Mn$_{4}$CaSb$_{12}$ [Im$\bar{3}$, cubic] by r2SCAN -> net magnetic moment μ 0.00 μB/atom